tetragonal Hf₄PdCu(110) (P4/mmm), thickness t = 11.2 Å by DFT-HSE06 => E_vac − E_F 3.79 eV
cubic Y₃Fe₄Ga₄(001) (I4̄3m), thickness t = 7.3 Å by HSE12 (remark: doubtful) => E_vac − E_F 4.47 eV
trigonal MnFe₂Ni(112̄0) (P3m1), thickness t = 3.7 Å by DFT (LDA) (remark: doubtful: the cells may differ in a second way, such as a distortion that only some of them made, so their differences needn't come from the stated change) => E_vac − E_F 3.93 eV
Ru2Si, (010) film, about 8 Å thick, with Co for the outermost Ru by DFT-r2SCAN (remark: doubtful) => E_vac − E_F 4.53 eV
monoclinic Mn₂TiS₄(010) (C2/m), thickness t = 8.2 Å by DFT-PBEsol => E_vac − E_F 5.01 eV
Ca₃Ga₄Si₂, slab cut parallel to the (110) plane, thickness: approx. 8 Å, indexing: ordered cell, substitution: Y for outermost Ca by DFT (LDA) => E_vac − E_F 4.33 eV
orthorhombic Sr₃AgIn(001) (Cmcm), thickness t = 11.3 Å by DFT-HSE06 => E_vac − E_F 2.92 eV
monoclinic ZrGa₂Al₃(001) (C2/c), thickness t = 11.7 Å by DFT-r2SCAN => E_vac − E_F 4.11 eV
monoclinic ordered InSe₀.₅S₀.₅(100) (P2/m), thickness t = 9.3 Å by DFT-PBEsol => E_vac − E_F 4.98 eV
rhombohedral Pt₃Cu(112̄0) (R3̄m), thickness t = 8.2 Å by optPBE-vdW => E_vac − E_F 5.38 eV
cubic TiVRhGa(110) (F4̄3m), thickness t = 6.5 Å by DFT-HSE06 (remark: doubtful: this k-mesh is coarse for a metal) => E_vac − E_F 4.41 eV
orthorhombic TaPdTe₅ (Cmcm), nanosheet, 2 monolayers by r2SCAN+D3(BJ) => E_vac − E_F 4.83 eV
calcium, slab cut parallel to the (0001) plane, roughly 13 angstroms thick by DFT-HSE06 => E_vac − E_F 3.18 eV
hexagonal Cr₄AuGeC₂(112̄0) (P6̄m2), thickness t = 4.3 Å by DFT-PBEsol => E_vac − E_F 4.44 eV
monoclinic La₂Cu₂O₅(100) (C2/m), thickness t = 6.1 Å by DFT-r2SCAN (remark: doubtful) => E_vac − E_F 4.38 eV
ZrCuSi (Pnma), (001) surface, 7.2 Å film by r2SCAN+SOC => E_vac − E_F 3.35 eV
rhombohedral La₂Y₃(112̄0) (R3̄m), thickness t = 7.2 Å by DFT-r2SCAN => E_vac − E_F 2.89 eV
orthorhombic EuIrSn₂(001) (Cmcm), thickness t = 11.2 Å by DFT-HSE06 => E_vac − E_F 4.03 eV
Y₇Pd₂S₂, slab cut parallel to the (010) plane, thickness: approx. 15 Å, indexing: ordered cell, substitution: La for outermost Y by DFT-PBEsol => E_vac − E_F 3.38 eV
In₃Te₂, slab cut parallel to the (112̄0) plane, ≈9 Å thick, In → Ga substitution at the outermost In sites by DFT-PBEsol => E_vac − E_F 4.39 eV
CrNbCN (R3m), (11-20) surface, 4.6 Å film by HSE12s (remark: doubtful) => E_vac − E_F 4.12 eV
rhombohedral Mg₂Pd₃Sn₂(112̄0) (R3m), thickness t = 9.0 Å by DFT-PBEsol => E_vac − E_F 4.23 eV
orthorhombic IrCuB(010) (Fdd2), thickness t = 9.9 Å by r2SCAN+SOC => E_vac − E_F 5.28 eV
orthorhombic MgPdGa(100) (Pnma), thickness t = 11.6 Å by HSEsol => E_vac − E_F 3.79 eV